DFT results

formula, case, theory, result
gaseous Cl2, name: chlorine, ωB97X-D3(BJ), Hirshfeld atomic charge of each Cl 0.00 e
gaseous Si3Cl8, name: octachlorotrisilane, ωB97X-D3(BJ), Hirshfeld atomic charge of each Cl -0.08 e; algebraically smallest Hirshfeld charge of an individual silicon atom 0.15 e; most positive stockholder (Hirshfeld) charge of any Si atom 0.25 e